SrNb2O6(011) [P21/c] with an YP(100) [Fm-3m] overlayer by r2SCAN+rVV10 => smallest cross-interface atomic separation 2.27 Å, interfacial dipole 1.40 eV
AlTaO4(010) [Pbcn] with an In(110) [I4/mmm] overlayer by r2SCAN+rVV10 => smallest cross-interface atomic separation 2.58 Å, interfacial dipole 0.14 eV